Simulation summary

formula & symmetry & theory & result \\
\hline
CaCuZn4 & No. 51 & r2SCAN & worst-axis resistivity scaling figure of merit ρ_0 × λ 22.0 ×10⁻¹⁶ Ω m² \\
Cl8K2PbU & No. 10 & r2SCAN+U & unsigned on-site spin magnetic moment (U, w/ SOC) 1.74 Bohr magnetons; net spin magnetic moment including spin–orbit interaction 1.89 μB per formula unit \\
C17H20O & No. 9 & r2SCAN+rVV10 & average electron effective mass 12.00 m₀ \\
AlCoPdSc & No. 216 & r2SCAN & nearest-neighbour bond length d(Co–Al) 2.68 angstrom; nearest-neighbour bond length d(Sc–Co) 2.68 angstrom; nearest-neighbour bond length d(Sc–Pd) 2.68 angstrom \\
BaGa4Sr5 & No. 12 & r2SCAN & average QTAIM atomic volume of Ba 33.0 Å3; average QTAIM atomic volume of Sr 25.8 Å3; average QTAIM atomic volume of Ga 49.5 Å3 \\
As3Ba2U & No. 12 & r2SCAN+rVV10 & energy above hull (E_hull) 11 meV/atom; atomisation energy per atom 4.53 eV per atom; ρ_calc 6.45 g/cm^3; formation energy with SOC -1.270 eV per atom \\
C3NSe4Y8 & No. 166 & r2SCAN & Drude plasma energy ħΩ_p 2.93 eV; v_F,rms 6.45 ×10⁵ m/s; ρ_0λ product 37.3 ×10⁻¹⁶ Ω m²; minimum unscreened plasma frequency 2.60 eV; Drude plasma energy (maximum over directions) 3.08 eV; ρλ along the most favorable axis 34.5 ×10⁻¹⁶ Ω m² \\
CoNi6Pt5 & No. 71 & r2SCAN & nearest-neighbour bond length d(Ni–Pt) 2.53 angstrom; nearest-neighbour bond length d(Co–Ni) 2.57 angstrom \\